According to r2SCAN, the Σ19 (331)[1-10] symmetric tilt grain boundary in fcc Au has a shortest Au-Au distance of 2.75 Å.